DFT results

At the rev-vdW-DF2 level, H loss from adsorbed N2H4 to give NH2NH* and H* on Mo(110) after preadsorption of 1.7 C5H5 per nm² (in-plane cell area 1.75 nm²) shows a d_TS(N-H), breaking bond of 1.30 Å, a magnitude of the imaginary frequency at the transition state in the rigid-slab approximation of 1176 cm⁻¹, a net Bader charge of the adsorbate at the transition state of -0.35 e and a zero-point vibrational energy correction to the forward reaction barrier of -0.17 eV.
At the rev-vdW-DF2 level, the reaction Mo((CH3)3CN)2(N(CH3)2)(NH2)* → Mo((CH3)3CN)2(HN(CH3)2)(NH)* on Mo/N-terminated β-Mo2N(001) shows a d_TS(N-H), breaking bond of 1.30 Å, a TS N···H distance (bond formation) of 1.29 Å, a magnitude of the imaginary frequency at the transition state in the rigid-slab approximation of 1364 cm⁻¹, a net Bader charge of the adsorbate at the transition state of -1.28 e and a zero-point vibrational energy correction to the forward reaction barrier of -0.19 eV.
At the rev-vdW-DF2 level, the reaction Ti(N(CH3)2)3(NH2)(Cp)* → Ti(HN(CH3)2)(N(CH3)2)2Cp(NH)* on N/Ti-terminated TiN(100) (remark: further bonds break past the saddle) shows a d_TS(N-H), breaking bond of 1.20 Å, a TS N···H distance (bond formation) of 1.38 Å, a magnitude of the imaginary frequency at the transition state in the rigid-slab approximation of 746 cm⁻¹, a net Bader charge of the adsorbate at the transition state of -0.57 e and a zero-point vibrational energy correction to the forward reaction barrier of -0.23 eV.
According to rev-vdW-DF2, the reaction CH3NH2* → CH3NH* + H* on Si-terminated CoSi2(111) has a d_TS(N-H), breaking bond of 1.51 Å, a magnitude of the imaginary frequency at the transition state in the rigid-slab approximation of 1092 cm⁻¹, a net Bader charge of the adsorbate at the transition state of -0.45 e and a zero-point vibrational energy correction to the forward reaction barrier of -0.24 eV.
At the rev-vdW-DF2 level, the loss of one H atom from adsorbed CHNH to the Co(0001) surface, leaving HCN* and H* shows a d_TS(N-H), breaking bond of 1.26 Å, a magnitude of the imaginary frequency at the transition state in the rigid-slab approximation of 1070 cm⁻¹, a net Bader charge of the adsorbate at the transition state of -0.76 e and a zero-point vibrational energy correction to the forward reaction barrier of -0.21 eV.
According to rev-vdW-DF2, the reaction NH2* + O* → NH* + OH* on Ru(10-11) (remark: the barrier may be too low, as DFT didn't follow the whole path) has a d_TS(N-H), breaking bond of 1.39 Å, a TS H···O distance (bond formation) of 1.13 Å, a magnitude of the imaginary frequency at the transition state in the rigid-slab approximation of 773 cm⁻¹, a net Bader charge of the adsorbate at the transition state of -1.08 e and a zero-point vibrational energy correction to the forward reaction barrier of -0.14 eV.
At the rev-vdW-DF2 level, the TaN(10-11) surface reaction Ta(NH)Br3* → TaNBr3* + H* (ε phase, N-terminated slab) shows a d_TS(N-H), breaking bond of 1.36 Å, a magnitude of the imaginary frequency at the transition state in the rigid-slab approximation of 1329 cm⁻¹, a net Bader charge of the adsorbate at the transition state of -1.00 e and a zero-point vibrational energy correction to the forward reaction barrier of -0.17 eV.
At the rev-vdW-DF2 level, the reaction HMe-amd* → Me-amd* + H* on Al-terminated θ-CuAl2(001) (HMe-amd: N,N'-dimethylacetamidine, Me-amd: N,N'-dimethylacetamidinate) shows a d_TS(N-H), breaking bond of 1.33 Å, a magnitude of the imaginary frequency at the transition state in the rigid-slab approximation of 1127 cm⁻¹, a net Bader charge of the adsorbate at the transition state of -0.98 e and a zero-point vibrational energy correction to the forward reaction barrier of -0.18 eV.